- rhombohedral mercury titanate (#161): GGA-PBE E_f -1.84 eV atom⁻¹